[r2SCAN+rVV10] GaS/SnS2 heterobilayer: interface binding energy = 12.5 meV/Å^2, interlayer distance = 3.48 Å, interfacial dipole = -0.0173 eV